Computed values

compound & functional & remark & high-frequency dielectric constant ε$_∞$ & ε(0) \\
\hline
amorphous As33S39Se28 & r²SCAN+rVV10 & a learned potential made the glass & 6.28 & 8.24 \\
non-crystalline Sb$_{40}$Se$_{34}$Te$_{26}$ & r²SCAN+rVV10 & a learned potential made the glass & 14.5 & 47.5 \\
amorphous Al59Si26Zr15 oxide & r²SCAN+rVV10 & a learned potential made the glass & 2.93 & 8.68 \\
non-crystalline Si$_{0.72}$Ca$_{0.17}$Mg$_{0.11}$O$_{0.54}$N$_{0.78}$ & r²SCAN+rVV10 & a learned potential made the glass & 3.43 & 9.70 \\
non-crystalline La$_2$O$_3$–Ta$_2$O$_5$–HfO$_2$–Bi$_2$O$_3$ (42.7 mol% La$_2$O$_3$, 16.2 mol% Ta$_2$O$_5$, 29.1 mol% HfO$_2$, 12 mol% Bi$_2$O$_3$) & r²SCAN+rVV10 & a learned potential made the glass & 4.42 & 25.4 \\
non-crystalline PbO–La$_2$O$_3$–TeO$_2$ (38.7 mol% PbO, 7.5 mol% La$_2$O$_3$, 53.8 mol% TeO$_2$) & r²SCAN+rVV10 & a learned potential made the glass & 4.48 & 21.4 \\
non-crystalline Ge$_{36}$Se$_{32}$Te$_{32}$ & r²SCAN+rVV10 & a learned potential made the glass & 10.7 & 18.2 \\
non-crystalline HfO$_2$–ZrO$_2$–Al$_2$O$_3$–La$_2$O$_3$ (60 mol% HfO$_2$, 28.9 mol% ZrO$_2$, 8.3 mol% Al$_2$O$_3$, 2.8 mol% La$_2$O$_3$) & r²SCAN+rVV10 & a learned potential made the glass & 4.24 & 18.8 \\